Q: What does rev-vdW-DF2 give for SiI3CH2CHCH2(a) → SiI2CH2CHCH2(a) + I(a) on CoSi(100)-Co/Si (remark: not checked against measurements; a pose with a barely broken bond is lower)?
A: The reaction energy for separately adsorbed reactants and products is -1.48 eV.